First-principles data

ScGaN2 (R-3m) / GGA-PBEsol / lattice parameter a 3.109 angstrom / lattice parameter c 14.77 angstrom / crystallographic density Dx 5.749 g/cm³ / average nearest-neighbour interatomic distance 2.163 angstrom / minimum first-shell distance around Ga 2.150 angstrom / longest Ga bond length in the first coordination shell 2.150 angstrom